First-principles data

Formula	Symmetry	Case	Functional	Remark	ΔE_sub [eV]
beta-MoSi2	P6_222, hexagonal	beryllium on the silicon site (Be_Si), 1 of 18 replaced	r2SCAN	-	-0.07
Nb6SnSe8	P-3, trigonal	bromine on the selenium site (Br_Se) (6-fold site), 1 of 16 replaced	BEEF-vdW	doubtful: it includes the strain energy of another functional's geometry	1.14